Within r2SCAN with a full core hole, an O atom (of a hydroxyl; neighbours Ga at 1.95 Å (which has 5 O), In at 2.12 Å (6 O); H at 0.982 Å; 0.98 Å from the defect) at interstitial H (charge +1; as a hydroxyl; nearest metals Ga at 2.3 Å, Ga at 2.6 Å, In at 2.8 Å, Zn at 2.9 Å and In at 3.0 Å) in amorphous phase of InGaZnO4 (3 K/ps quench) (broadening width 1 eV, energies corrected to reproduce the experimental peak in ZnO) (remark: not checked against measurements; a learned potential made the glass; includes a lasting rearrangement of the glass) is found to have an absolute height of the 1st of 2 peaks in the oxygen K-edge absorption spectrum of 0.77 Mb and a maximum cross-section σ_max of O K-edge absorption peak 2 of 2 of 1.42 Mb. An O atom (bonded to 4 Zn; 2.75 Å from the defect) at an O vacancy (charge 0; the missing O was bonded to 1 In and 2 Zn; nearest metals Zn at 1.7 Å, In at 1.8 Å, Zn at 2.3 Å, Zn at 3.4 Å and Zn at 3.5 Å) in amorphous In-Zn-O with In:Zn = 1:1 was studied in HSE06 on r2SCAN geometries (remark: such values missed their lab check; a learned potential made the glass; the structure isn't a minimum in HSE06), where its ¹⁷O quadrupolar coupling constant C_Q equals 3.35 MHz.